- indium disilicate (In$_{2}$Si$_{2}$O$_{7}$) [#12], temp. 300 K: DFT-r2SCAN 3rd-order/2nd-order force ratio in percent for thermal displacements with classical statistics 13, four-phonon share of heat-carrying phonon scattering in per cent 11, coherences' conductivity κ$_{C}$ as a percentage of total lattice thermal conductivity 3